Simulation summary

## a free-standing (001) film of 6 cation layers cut from polar orthorhombic (Pca21) HfO2, polar axis c, with 1 × (3 O replaced by 2 N) on each face per 26 Å² cell, faces named by its polarization as cut
r²SCAN+rVV10 results
remark: not checked against measurements; the film left that phase as it relaxed, and what it became depends on the search
average M–N_4c bond length on the positive polar face: 2.19 angstrom
average Bader charge of 4-fold coordinated N on the positive polar surface: -1.73 e
average M–O_2c bond length on the positive polar face: 2.02 angstrom
average Bader charge of 2-fold coordinated O on the positive polar surface: -1.29 e

## free-standing (010) slab of polar orthorhombic (Pca21) ZrO₂ with 6 cation layers, bulk P along [001], NH-substituted surfaces (2 O replaced per 27 Å² on each)
r²SCAN+rVV10 results
remark: not checked against measurements
mean bond length of N bound to 4 cations (inside the film): 2.11 Å
mean Bader charge of N bound to 4 cations (inside the film): -1.64 e

## a free-standing (0001) film of 6 cation layers cut from wurtzite (P63mc) GaN, bare
r²SCAN+rVV10 results
remark: not checked against measurements
average M–N_4c bond length on the positive polar face: 1.96 angstrom
average Bader charge of 4-fold coordinated N on the positive polar surface: -1.59 e

## substrate-free Hf₀.₅Zr₀.₅O₂ film 8 cation layers thick, cut parallel to the (1̄01) plane of the monoclinic P21/c crystal, planes occupied alternately by Hf and Zr, each termination modified by 1 × (2 N instead of 3 O) in a 35 Å² cell
r²SCAN+rVV10 results
remark: not checked against measurements
mean bond length of N bound to 4 cations (inside the film): 2.16 Å
mean Bader charge of N bound to 4 cations (inside the film): -1.72 e

## unsupported w-AlN(0001) film (P6_3mc, 10 cation layers), 2×2 lateral cell of 33 Å², positive face decorated with OH⁻ and negative face with H⁺, 3 per face per cell
r²SCAN+rVV10 results
remark: not checked against measurements
average M–N_4c bond length on the positive polar face: 1.91 angstrom
average Bader charge of 4-fold coordinated N on the positive polar surface: -2.37 e
average M–NH distance for NH bridging 3 metal centers on the P+ side: 2.01 angstrom
avg. Bader partial charge of NH (bound to 3 cations, positive polar surface): -1.57 e
average M–NH₂ distance for NH₂ bridging 2 metal centers on the P+ side: 2.02 angstrom
avg. Bader partial charge of NH₂ (bound to 2 cations, positive polar surface): -0.82 e

## β-Ga₂O₃ film (C2/m phase, (010) orientation, free-standing, 10 cation layers), Miller indices referred to a 12.2 × 3.0 × 5.8 Å cell, NH substituted for O, 3 per 69 Å² surface cell on each side
r²SCAN+rVV10 results
remark: not checked against measurements
mean bond length of N bound to 4 cations (inside the film): 1.96 Å
mean Bader charge of N bound to 4 cations (inside the film): -1.59 e